Computed values

Compound  Symmetry  Case  Theory  Remark  Result
w-aluminum nitride  -  Ga at the Al position, defect charge q = 0, n_def = 1 × 10^20 cm^-3, orientation-averaged  HSE06 (partly with r2SCAN force constants) + T-matrix and Boltzmann transport  the same calculation in r2SCAN missed its lab check  thermal conductivity (lattice part, 200 K) 285 W/(m K); thermal conductivity (lattice part, 400 K) 138 W/(m K); thermal conductivity (lattice part, 600 K) 93.6 W/(m K)
Mo in fcc Cu (at the Σ3 (111)[1-10] coherent twin STGB)  -  occupying Cu lattice sites, 1.51 solutes per nm²  r2SCAN + Landauer transport  this method missed its lab check on pure metals' clean boundaries; the solute hardly binds there; the solute's site lies off the boundary plane; may not be converged  additional specific resistance due to the solute 0.486 fΩ m²; areal resistance 0.511 fΩ m²; electron reflection coefficient R (mean) 36.3 %; areal Landauer conductance 0.7097 ×10¹⁵ S/m²
amorphous SiO2 with 4.1 OH per nm²  -  B atom (in BH2; bonded to 2 H, and to O of the surface) of reacted BH3 (split into BH2 (on O) and H (on Si)), coverage 0.69 per nm²  HSE06 ΔSCF on r2SCAN+rVV10 geometries  its lab check passed, but had no case like this; one small patch, and a learned potential made the glass; the surface is metastable, as it has a lower form; other products may be lower  B 1s XPS binding energy referred to the vacuum level of the surface before adsorption and calibrated to a single measured peak 197.30 eV
amorphous HfO2 (6.7 F nm⁻²)  -  reaction Hf* + 4 F* + 2 Al(CH3)3(g) → Hf vacancy + HfF2(CH3)2(g) + 2 AlF(CH3)2(g) at a top Hf atom (originally bonded to 5 F and 1 O), in-plane supercell area: 1.19 nm2  RPBE//r2SCAN+rVV10  r2SCAN+rVV10 missed its lab check on which materials etch; one patch of a glass that a learned potential made; the surface is metastable, as it has a lower form  total reaction energy per atom removed 1.95 eV
initially bare NiO(100), after replacing 0.7 O per nm² by 2 Cl each  -  1.38 nm² cell  r2SCAN+rVV10  -  ΔV_vac relative to the unmodified surface, referenced to the bulk-like potential in the slab interior 0.76 eV
interstitial C at the Σ11 (113)[1-10] symmetric tilt grain boundary in fluorite CoSi2  -  segregant areal density 1.07 nm^-2  LAK + Landauer transport  the same calculation in r2SCAN missed its lab check on pure metals' clean boundaries; may not be converged  additional specific resistance due to the solute 0.090 fΩ m²; areal resistance 2.16 fΩ m²; electron reflection coefficient R (mean) 63.1 %; areal Landauer conductance 0.2928 ×10¹⁵ S/m²
gas-phase reaction Pd(dmap)2 + H2O → Pd(OH)(dmap) + Hdmap  -  dmap: 1-dimethylamino-2-propoxo  r2SCAN-D4//PBE0-D3(BJ)  not checked against measurements; the saddle lies below the separated products; the barrier from the reactants' complex may be much higher  one-step activation enthalpy at 298 K relative to the separated reactants 46.8 kJ mol⁻¹
[In(C3H2O4)(OH)(H2O)3] in aqueous solution  -  octahedral, singlet, ligand bound by 2 carboxyl O; ligand, in any protonation state: malonate  B3LYP-D4/C-PCM with no outer waters  -  r(O–H) for the most positive H 0.973 Å; zero point energy EZP 366.4 kJ mol⁻¹; CN(In) 6
β-Si3N4(0001) with 6.0 NH2 and 6.0 NH per nm²  -  band of the antisymmetric C-H stretch of CH3 bonded to N (the 2nd highest in wavenumber of 3 such; one mode per cell) at the reacting site after the step N-H* + HfCp(NMe2)3 → N-Hf(C5H5)(NMe2)2* + HNMe2, 1.5 nm² cell  rev-vdW-DF2  the product may have lower forms  avg. bond length (stretching bonds) 1.103 Å
vacant O site near the interface of SiO2 on the (001) surface of Si0.75Ge0.25 strained to Si  -  layer: amorphous SiO2, distance from interface 2: 0.7 Å, bonded atoms: 2 Si  HSE06  one site in one model  net spin polarization N↑ − N↓ in charge state 0 0.00 μB; shortest distance between Si atoms on opposite sides of the vacancy, charge state 0 2.59 Å
gas-phase dissociation Ga(EtCp)Me2⁺ (rearranged) → Ga(EtCp)Me + CH3⁺  -  -  ωB97M-V//ωB97X-D3(BJ)  not checked against measurements  D(0 K) 5.53 eV
clean (010) face of orthorhombic NiSi (Pnma, shortest axis b)  -  C atom (bonded to 3 H and N; one of 2 alike) of intact adsorbed HNMe2, surface concentration Γ = 0.89 nm⁻²  PBEsol ΔSCF on r2SCAN+rVV10 geometries  its lab check passed, but had no case like this; the thin slab distorts; the surface is metastable, as it has a lower form  C 1s core-electron binding energy (CEBE) from EF on a scale anchored to one measured line 286.23 eV
CH2C(O)O(ads) → CHC(O)O(ads) + H(ads) on the Ir(111) surface  -  -  harmonic transition-state theory on optB88-vdW//rev-vdW-DF2  the same calculation in rev-vdW-DF2 missed its lab check on barriers  log10 of the rate constant of the forward reaction in s⁻¹ at 200 °C 7.3; log10 of the rate constant of the forward reaction in s⁻¹ at 300 °C 8.4; log10 of the rate constant of the forward reaction in s⁻¹ at 400 °C 9.2; common logarithm of the rate constant of the back reaction in s⁻¹ per site, at 300 °C and unit coverages 8.0
O vacancy in a sandwich of monoclinic HfO2(010) between TiN(001) electrodes  -  3-fold Hf-coordinated site in m-HfO2, 4.2 Å from the electrode's outermost plane at interface 2, 9.4×10¹³ cm⁻²  LAK  one site in one model; includes another atom's leaving its site  Bader electron transfer from the defect to the electrode 0.55
InGaZnO4 quenched into the amorphous state at 3 K ps⁻¹  -  O atom (bonded to 1 In, 1 Ga and 1 Zn; 3.20 Å from the defect) at interstitial H (charge +1; as a hydroxyl; nearest metals Ga at 2.3 Å, Ga at 2.6 Å, In at 2.8 Å, In at 3.1 Å and In at 3.1 Å)  HSE06 on r2SCAN geometries  such values missed their lab check; a learned potential made the glass  oxygen-17 quadrupolar coupling C_Q 4.83 MHz
amorphous In-Ga-Zn-O (In:Ga:Zn = 1:3:2)  -  O atom (of a hydroxyl; neighbours Zn at 2.04 Å (which has 4 O), In at 2.13 Å (5 O), Zn at 2.36 Å (5 O); H at 0.971 Å; 0.97 Å from the defect) at interstitial H (charge +1; as a hydroxyl; nearest metals Zn at 2.4 Å, Zn at 2.5 Å, In at 2.6 Å, Zn at 2.7 Å and Zn at 3.0 Å), 1 eV smearing, energy calibration from the experimental ZnO peak position  r2SCAN with a full core hole  not checked against measurements; a learned potential made the glass  O K-edge XAS cross section at the maximum of the sole peak 1.45 Mb
beta-gallium(III) oxide  -  Ni at the Ga position, charge 0, spin 1/2, on the Ga site with 6 O at a mean 2.00 Å, about C1 symmetry, nucleus: O with 2 Ga at 1.81 to 1.90 Å and 1 Ni at 2.03 Å, 2.03 Å from the atom with the most spin  DD-PBE0 on HSE06 geometries  -  isotropic part of the ¹⁷O hyperfine tensor -65.2 MHz; electron–nuclear dipolar coupling constant T for ¹⁷O (A∥ = A_iso + 2T) -15.8 MHz; ¹⁷O quadrupolar coupling constant CQ 5.13 MHz; net spin within the atom's Voronoi cell 0.090 electrons
SiI2* dissociation to SiI* + I* on Ni-terminated δ-Ni2Si(100) (cell axes ordered b < a < c)  -  -  rev-vdW-DF2  not checked against measurements; a bond is so stretched that an adsorbate may be little more than its pieces  ΔEr (each adsorbed species calculated separately) -0.40 eV
3C-SiC (F-43m) containing 1.5×10²¹ cm⁻³ of substitutional P_C (3.12% of the C sublattice)  -  neutral dopants on a regular lattice, r2SCAN cell of the dopant-free crystal, SOC off  TASK on r2SCAN geometries  not checked against measurements  Fermi level relative to the conduction band minimum of the undoped host at the same electron concentration with a jellium background 0.691 eV
the aqueous oxidation of the Si-H bond of Si(SiH3)(SnH3)(OH)-H (a cluster model of SiGeSn) by H2O2  -  3 further explicit waters, etchant at 1 mol/L, one-step oxidation  ωB97M-V/C-PCM//B3LYP-D4  this method missed its lab check  ΔG of the reactant complex vs. separated reactants (25 °C) 28.9 kJ mol⁻¹; free energy of the product complex with respect to the isolated reactants at 25 °C -422.9 kJ mol⁻¹
H3PO4-mediated Si–N bond scission in the SiCN model cluster Si(OH)3-N(CH3)2 in water  -  associative pathway, 3 additional explicit waters, etchant concentration 1 mol/L  r2SCAN-D4/SMD//B3LYP-D4  this method missed its lab check; ωB97M-V's Si-N barriers are far below those from measured etch rates  Gibbs free energy barrier at 25 °C (largest rise from the reactants or any preceding minimum) 27.4 kJ mol⁻¹; base-10 logarithm of the per-bond Eyring rate in s⁻¹ at 25 °C and an etchant concentration of 1 mol L⁻¹ 8.0
copper dialuminide  I4/mcm  randomly located oxygen interstitial defects (O_i), c = 2.9/100 per lattice site  PBEsol  -  typical nearest-neighbor distance d(O–O) 5.11 Å; typical distance d(O–Cu) to the closest Cu atom 3.09 Å; typical distance d(O–Al) to the closest Al atom 1.92 Å; typical nearest-neighbor distance d(Cu–Cu) 2.39 Å; typical distance d(Cu–Al) to the closest Al atom 2.53 Å; typical nearest-neighbor distance d(Al–Al) 2.70 Å
gaseous V(O)H3  -  name: trihydridooxovanadium  CCSD(T)//ωB97X-D3(BJ)  not checked against measurements  vertical electron affinity EA_v 1.64 eV; adiabatic electron affinity (EA_a) 2.21 eV; anion vertical detachment energy 2.45 eV
gas-phase electron-impact dissociative ionization SiCl2(PH3) + e⁻ → Cl⁺ + SiCl(PH3) + 2e⁻  -  -  PBE0-D3(BJ)//ωB97X-D3(BJ)  not checked against measurements  thermodynamic threshold (T = 0 K) 17.04 eV